First-principles data

RPBE//rev-vdW-DF2 gives the reaction Mo(N(CH3)2)4(g) + 24/13 SiH4(g) → Mo(s) + 24/13 SiH3N(CH3)2(g) + 24/13 HN(CH3)2(g) + 4/13 C2H6(g) + 2/13 N2(g) (remark: this method missed its lab check, putting depositions too far uphill) an electronic reaction energy of -2.45 eV, a reaction free energy with each gas at 1 bar (200 °C) of -3.38 eV, a reaction free energy with each gas at 1 bar (300 °C) of -3.61 eV and a reaction free energy with each gas at 1 bar (400 °C) of -3.83 eV.
HSE06 gives a defect pair of iron in an interstitial position and a gold substitutional in diamond cubic Si (0 charge state, S = 3/2, symmetry close to Cs) a net spin on all the Au atoms of -0.04 electrons, a net spin on all the Fe atoms of 2.92 electrons and a net spin on all the Si atoms of 0.12 electrons.
r²SCAN+rVV10 gives CoCp(CO)2 adsorbed on hydroxylated monoclinic HfO2(001), with 7.6 bridging OH per nm² (molecularly adsorbed at 0.95 per nm²) (remark: not checked against measurements) an adsorption energy (negative if bound) of -0.87 eV.
r²SCAN+rVV10 gives the reaction PH3(g) + Cl* → PH2* + HCl(g) (exchange with a surface group; the molecule's H atom bonds to the surface group's Cl atom, and the rest of the molecule stays on the surface) at a surface In atom on InSb (110) surface, otherwise clean (neighbouring Sb atom carrying H, lateral cell area 1.80 nm²) (remark: the saddle may be that of another motion) a Bader charge of the reacting Cl atom at the transition state of -0.37 e, a Bader charge of the reacting P atom at the transition state of 0.67 e and a Bader charge of the reacting H atom at the transition state of 0.34 e.
harmonic transition-state theory on RPBE//rev-vdW-DF2 gives the reaction Rh(EtCp)(chd)* + O* → Rh(cyclo[C(CHCH3)CHCHCHCH])(chd)* + OH* on Rh(211) precovered with 7.9 O per nm² (1.78 nm² cell, chd: 1,3-cyclohexadiene) (remark: the layer rearranges into a higher form than its reference, and a lower one may exist; an adsorbate's ring lies on the surface, and has nearly left its metal; may be too fast, as any rise to the separated fragments isn't counted) a log10 of the forward rate constant in s⁻¹ (200 °C, per site at unit coverages) of 3.8, a log10 of the forward rate constant in s⁻¹ (300 °C, per site at unit coverages) of 5.5 and a log10 of the forward rate constant in s⁻¹ (400 °C, per site at unit coverages) of 6.7.
PBEsol on r²SCAN geometries predicts that the recoil ejection of F from the surface of AlN(10-10), with one F on each top Al and one H on each top N (kick along the outward normal to the F atom, which has 1 F-Al bond to the surface and is outermost, 0.93 nm² cell at 0 K) (remark: not checked against measurements) has a frozen-atom removal energy (to take neutral F far away with every atom frozen) of 7.36 eV.
LAK on r²SCAN geometries gives an In atom (bonded to 4 O; 3.60 Å from the defect) at an O vacancy holding one H (charge -1; as H on metal; the missing O was bonded to 3 In and 1 Ga; nearest metals In at 2.1 Å, In at 2.2 Å, Ga at 2.5 Å, In at 2.7 Å and In at 3.6 Å) in amorphous In-Ga oxide (In:Ga = 3:1) (remark: such values missed their lab check, which had only other elements; a learned potential made the glass; it may ionize in a larger cell; metals trap two of the electrons, and in HSE06 such forms are almost never as stable as charge +1) a quadrupole coupling C_Q of ¹¹⁵In of 225 MHz.
PW6B95-D3(BJ)//ωB97X-D3(BJ) gives gaseous Re(OOH)Cl4 (remark: the singlet is spin-contaminated, so the true gap may be twice this; strong spin-orbit coupling is left out) an energy of the singlet relative to the triplet of 27.9 kJ/mol.
LC-ωPBE-D3(BJ)/SMD//B3LYP-D4 gives the conversion of Br2 and Zn(OH)(TeH)(H2O)2 to TeHBr and ZnBr(OH)(H2O)2 in an aqueous medium (1 mol dm⁻³ in pure water, undissociated forms, no explicit solvent) (remark: checked against only a few measurements) a Gibbs energy of reaction at 25 °C of -167.8 kJ/mol.
HSE06 ΔSCF on r²SCAN+rVV10 geometries gives a surface Al atom (bonded to 6 O; 1.7 Å below the adsorbate-free surface's top heavy atom) beside reacted HBr (split into Br (on Al) and H (on O)) on hydroxylated (1-102)-oriented α-Al2O3 slab with 4.1 singly coordinated and 4.1 bridging OH groups per nm² (coverage 0.82 × 10¹⁴ cm⁻²) (remark: its lab check passed, but had no case like this; its calibration, in a metal, may not carry over; other products may be lower) a core-level Al 2p3/2 binding energy (from the vacuum level of the adsorbate-free surface, calibrated to one measured line) of 79.20 eV.
LC-ωPBE-D3(BJ)/SMD//B3LYP-D4 gives the Si-Si bond oxidation of SiH(OSiH3)2-SiH3 (cluster model of silicon's native oxide) by H2O2 with NH3 in aqueous solution (microsolvated by 3 additional waters, 1 M etchant with its components preassociated, oxidation via a stepwise route) (remark: this method missed its lab check) a Gibbs energy of the reactant complex relative to the separated reactants (25 °C) of 34.6 kJ/mol, a Gibbs energy of the intermediate relative to the separated reactants (adduct, 25 °C) of 24.7 kJ/mol, a Gibbs energy of the second transition state relative to the separated reactants (Si-O forms, Si-Si breaks, O-O breaks and H transfer, 25 °C) of 75.8 kJ/mol and a Gibbs energy of the product complex relative to the separated reactants (25 °C) of -514.4 kJ/mol.
rev-vdW-DF2 predicts that the reaction Al(C2H5)2* + CuI* → Al(C2H5)2I* + Cu* on Al/Cu-terminated θ-CuAl2(101) has a Cu-I distance in the transition state (breaking bond) of 4.00 Å, a Al-I distance in the transition state (forming bond) of 3.33 Å, a magnitude of the transition state's imaginary frequency (rigid slab) of 28 cm-1, a net Bader charge on the adsorbate in the transition state of -1.10 e and a zero-point correction to the forward barrier of 0.00 eV.
harmonic transition-state theory on r²SCAN+rVV10//rev-vdW-DF2 gives CO2* → CO* + O* on Ru(10-15) precovered with 8.9 × 10¹⁴ CO cm⁻² (lateral cell area: 1.35 nm²) (remark: the same calculation in rev-vdW-DF2 missed its lab check on clean surfaces' barriers; the layer rearranges into a higher form than its reference, and a lower one may exist; the search may have missed a lower arrangement of the layer) a log10 of the forward rate constant in s⁻¹ (200 °C) of 5.0, a log10 of the forward rate constant in s⁻¹ (300 °C) of 6.5, a log10 of the forward rate constant in s⁻¹ (400 °C) of 7.5 and a log10 of the backward rate constant in s⁻¹ (300 °C, per site at unit coverages) of 1.7.
CCSD(T) with measured sublimation enthalpies and rev-vdW-DF2's formation energy of the solid predicts that the reaction Sc(MeCp)3(g) + 3 Al(CH3)3(g) → Al3Sc(s) + 3 cyclo[C(CH2)CHCHCHCH](g) + 9/2 C2H4(g) + 6 H2(g) has a reaction enthalpy at 298 K of 9.57 eV.
HSE06 on r²SCAN geometries gives an H atom (of a hydroxyl; nearest O at 0.973 and 2.42 Å; its O has In at 2.21 Å (which has 6 O), In at 2.27 Å (5 O), In at 2.33 Å (5 O)) at interstitial H (charge -1; as a hydroxyl; nearest metals In at 2.6 Å, In at 2.6 Å, In at 2.8 Å, In at 2.9 Å and In at 3.3 Å) in amorphous In-Ga-O with In:Ga = 2:1 (remark: such values missed their lab check, which had only other elements; a learned potential made the glass; metals trap two of the electrons, and in HSE06 such forms are almost never as stable as charge +1) a quadrupole coupling C_Q of ²H of 0.279 MHz and a field-gradient asymmetry η of 0.04.
rev-vdW-DF2 gives the reaction Co(iPr-amd)2(g) → Co(s) + 2 CH3CN(g) + 5 C2H4(g) + 2 HCN(g) + 3 H2(g) (iPr-amd: N,N'-diisopropylacetamidinate) (remark: this method missed its lab check, putting depositions too far uphill) an electronic reaction energy of 9.74 eV, a reaction free energy with each gas at 1 bar (200 °C) of 0.14 eV, a reaction free energy with each gas at 1 bar (300 °C) of -1.56 eV and a reaction free energy with each gas at 1 bar (400 °C) of -3.26 eV.
r²SCAN+rVV10 gives a freestanding (111)-oriented nonpolar Pbcn Hf0.5Zr0.5O2 thin film with a thickness of 5 cation layers (indexed using lattice parameters 4.9, 5.7 and 5.2 Å, Hf planes alternating with Zr planes, 2 O-to-NH exchange(s) per 48 Å² on each of the two surfaces) (remark: not checked against measurements; it may have no barrier to the lower form; sensitive to the arrangement of H; only metastable) a mean cation Bader charge in cation layer 1 (counted from the face with the higher vacuum level) of 2.57 e, a mean cation Bader charge in cation layer 2 (counted from the face with the higher vacuum level) of 2.68 e, a mean cation Bader charge in cation layer 3 (counted from the face with the higher vacuum level) of 2.68 e, a mean cation Bader charge in cation layer 4 (counted from the face with the higher vacuum level) of 2.68 e and a mean cation Bader charge in cation layer 5 (counted from the face with the higher vacuum level) of 2.56 e.
r2SCAN predicts that a scandium dopant on a titanium site in TiAl3 (space group I4/mmm) (remark: not checked against measurements) has a solution energy (against bulk Sc and bulk Ti) of 0.37 eV.
LC-ωPBE-D3(BJ)/SMD//B3LYP-D4 with no outer waters and a literature proton hydration energy gives the cathodic half-reaction [Cu(NH3)2(H2O)4]³⁺ + e⁻ → [Cu(NH3)2(H2O)4]²⁺ in aqueous medium (remark: the same calculation in ωB97M-V/SMD missed its lab check; the method's mean absolute error on like measurements is 0.44 V) a standard reduction potential vs SHE of 3.11 V.
r²SCAN+rVV10 predicts that the band of the Ge-O stretch of OH bonded to Ge (one mode per cell) at the reacting site before the step Ge-O-H* + Hf(NMe2)4 → Ge-O-Hf(NMe2)3* + HNMe2 (earlier: GeCl4 binds at O-H and loses Cl as HCl, then H2O replaces the grafted group's Cl with OH, releasing HCl (three times)) on SiO2(101) (α-cristobalite, 4.9 single silanols/nm²) (A_cell = 1.6 nm²) (remark: not checked against measurements) has an infrared intensity (per cell, field normal to the surface) of 0.1 km/mol.
DD-PBE0 on HSE06 geometries gives a defect pair of a nitrogen dopant on an oxygen site and a nitrogen dopant on an oxygen site in α-quartz GeO2 (charge -1, spin 1/2, about C1 symmetry, nucleus: Ge with 3 O at 1.74 to 1.77 Å and 1 N at 1.81 Å, 1.81 Å from the atom with the most spin) (remark: this charge is never the stable one) a quadrupole coupling eQVzz/h of ⁷³Ge of 31.7 MHz and a net spin on the atom (in its Voronoi cell) of -0.003 electrons.
r²SCAN+rVV10 predicts that a bilayer of GaSe-type Ga2SSe (S-Ga-Ga-Se from the bottom) on GaSe in AbbA BccB stacking (stacking sequence read from the bottom up, capital letters denote anions, lattice-matched by strain) (remark: not checked against measurements) has an interlayer spacing between the facing atomic planes of 3.225 Å, an electrostatic potential step (vacuum above minus below) of 195.9 mV, an interlayer shear mode of rigid layers of 14.3 cm-1, an interlayer breathing mode of rigid layers of 25.7 cm-1 and an electron transfer from the lower layer to the upper of 0.91 ×10¹² cm⁻².
HSE06 ΔSCF on r²SCAN geometries predicts that an iridium dopant on a gallium site in CuAu-I ordered In0.5Ga0.5As (space group P-4m2) (In and Ga in alternate (001) planes (the real alloy is mostly random), charge +2, atom: In with 4 As at 2.61 to 2.70 Å, 4.2 Å from the defect) (remark: such values missed their lab check, which had only other elements; one k-point can split like atoms by about 0.3 eV) has a core-level In 3d binding-energy shift (relative to the perfect crystal) of 0.37 eV.
rev-vdW-DF2 gives the band of the rock of NH2 bonded to Ga (2 modes per cell) at the reacting site before the step N-H* + SiMe3(NMe2) → N-SiMe3* + HNMe2 on GaN(10-10), with one NH2 on each top Ga and one H on each top N (1.0 nm² cell) (remark: not checked against measurements) an infrared intensity (per cell, field normal to the surface) of 0.5 km/mol.
HSE06 on r²SCAN geometries predicts that an O atom (bonded to 2 In and 1 Ga; 2.31 Å from the defect) at interstitial H (charge -1; as a hydroxyl; nearest metals Ga at 2.6 Å, Ga at 2.6 Å, In at 2.6 Å, Ga at 2.6 Å and In at 2.7 Å) in amorphous InGaZnO_x (In/Ga/Zn molar ratio 3/2/1) (remark: such values missed their lab check; a learned potential made the glass; it may ionize in a larger cell; metals trap two of the electrons, and in HSE06 such forms are almost never as stable as charge +1) has a quadrupole coupling C_Q of ¹⁷O of 5.14 MHz.
CCSD(T)//PBE0-D3(BJ) predicts that the gas-phase reaction PtF6 → PtF5 + F (remark: not checked against measurements; spin-orbit coupling is treated only roughly; the program warned about an electronic state) has a bond dissociation enthalpy at 298 K of 183.8 kJ/mol.
rev-vdW-DF2 gives Co substitutional at the Zr site of freestanding single-layer 1T-ZrS2 (remark: a lower bound, as the guest's own compounds aren't counted; not checked against measurements) a formation energy when neutral (Zr-rich, with Co from hcp Co) of 5.42 eV and a formation energy when neutral (S-rich, with Co from hcp Co) of 0.72 eV.
RPBE//r²SCAN+rVV10 gives the removal of one surface atom as H2O(g) on (001) surface of anatase TiO2, initially clean, following adsorption of 10.9 HCl nm⁻² (A = 1.28 nm² per surface cell) (remark: not checked against measurements; a rebuilt layer, which a real surface needn't reach; an upper bound; may include the layer's own relaxation; the starting surface has a lower form) a removal energy (at the easiest site found, with any ligands taken from the surface) of 0.12 eV.
HSE06 predicts that a defect pair of a gallium dopant on an indium site and a carbon dopant on an oxygen site in cubic In2O3 (charge-state-specific ground-state geometry) (remark: not checked against measurements) has a transition level above valence band (+3/+2) of 2.25 eV, a pressure coefficient of the transition level's height above the valence band (+3/+2) of -23 meV/GPa and a pressure coefficient of the transition level's depth below the conduction band (+3/+2) of 60 meV/GPa.
rev-vdW-DF2 gives CH3CH2CH adsorbed on the Si-terminated Mo5Si3(110) surface a net Bader charge on the adsorbate of -1.17 e, a work function change on adsorption (one adsorbate per 1.01 nm²) of -0.43 eV and a highest harmonic wavenumber of the adsorbate of 3007 cm-1.
r²SCAN+rVV10 gives the band of the O-H stretch of weakly hydrogen-bonded OH bonded to Si (one mode per cell) on amorphous Si2N2O with 1.7 NH2, 3.4 OH and 3.4 NH per nm² (1.2 nm² cell) (remark: not checked against measurements; one small patch, and a learned potential made the glass) an infrared intensity (per cell, field normal to the surface) of 15 km/mol.
ωB97M-V/C-PCM//B3LYP-D4 predicts that water-induced Ge–Ge bond scission in the Ge(GeH3)(OH)F-GeH3 cluster model of germanium in aqueous solution (direct reaction in pure water with no adduct, 3 more waters included explicitly, alternative to the lowest route found) (remark: this method missed its lab check; ωB97M-V's barriers for Ge and SiGe are far above those from measured etch rates) has a Gibbs energy barrier at 25 °C (largest rise from the reactants or any minimum reached first) of 150.9 kJ/mol.